Formula; Space group; Case; Functional; Mean atomic volume [A^3/atom]
tetragonal CaRh2TlSn; I4mm, #107; at a pressure of 5 GPa; r2SCAN meta-GGA; 21.0
rhombohedral In2Al5Sb4As3; R3m, #160; -; r2SCAN meta-GGA; 28.2